{"formula": "AuKTe", "sg": "Cmcm, No. 63", "case": "temperature: 600, doping: 20", "xc": "r²SCAN", "n-type conductivity mass at 600 K and a doping level of 10²⁰ cm⁻³ [m0]": 0.38, "n-type Nv*K* at 600 K and a carrier density of 10²⁰ cm⁻³": 2.0, "maximum n-type power factor along the best axis at 600 K (τ = 10 fs) [μW/(cm K²)]": 37.8, "hole m*_cond at p = 10²⁰ cm⁻³ and 600 K [m0]": 0.47, "Fermi surface complexity factor at 600 K for a hole concentration of 10²⁰ cm⁻³": 6.4, "maximum p-type power factor along the best axis at 600 K (τ = 10 fs) [μW/(cm K²)]": 127.8}
{"formula": "MgSrSbH", "sg": "P3m1, No. 156", "case": "temperature: 600, doping: 20", "xc": "r²SCAN", "n-type conductivity mass at 600 K and a doping level of 10²⁰ cm⁻³ [m0]": 0.34, "n-type Nv*K* at 600 K and a carrier density of 10²⁰ cm⁻³": 7.1, "maximum n-type power factor along the best axis at 600 K (τ = 10 fs) [μW/(cm K²)]": 72.1, "hole m*_cond at p = 10²⁰ cm⁻³ and 600 K [m0]": 0.68, "Fermi surface complexity factor at 600 K for a hole concentration of 10²⁰ cm⁻³": 1.3, "maximum p-type power factor along the best axis at 600 K (τ = 10 fs) [μW/(cm K²)]": 23.4}